DFT results

BLYP predicts that LuNi2B2C in I4/mmm has a heat of formation of -0.48 eV per atom.

B3LYP predicts that AlB2-type zirconium diboride in P6/mmm has a heat of formation of -0.99 eV per atom. As measured, it has a formation enthalpy of -326.6 kJ/mol (hexagonal, 298 K).